Calculated properties

We ran r2SCAN+rVV10 on the band of the Si-O stretch of OH bonded to Si (the higher in wavenumber of 2 such; one mode per cell) at the reacting site after the step O-SiH3* + H2O → O-SiH2(OH)* + H2 (earlier: SiH3(NiPr2) binds at O-H and loses NiPr2 as HNiPr2) on α-cristobalite SiO2(101) surface with 4.9 single silanol groups per nm² (1.6 nm² cell) (remark: not checked against measurements; the product may have lower forms) and found that its IIR per cell (E ⊥ surface) is 130 km/mol.